First-principles data

crystal  symmetry  system  theory  remark  isotropic ²⁷Al HFCC [MHz]  ²⁷Al dipolar hyperfine coupling b (A∥ = a_iso + 2b) [MHz]
α-Al2O3  R-3c  interstitial W, charge +2, spin 1, about S6 symmetry, nucleus: Al with 6 O at 1.81 to 2.00 Å, 2.89 Å from the atom with the most spin, mean of 6 alike  PBEsol on HSE06 geometries  the isotropic part lacks core polarization  7.33  0.72
2H-aluminum nitride  -  S_N-Ga_Al, charge 0, spin 1/2, about Cs symmetry, nucleus: Al with 4 N at 1.86 to 1.91 Å, 3.31 Å from the atom with the most spin  DD-PBE0 on HSE06 geometries  the isotropic part lacks core polarization  37.5  1.69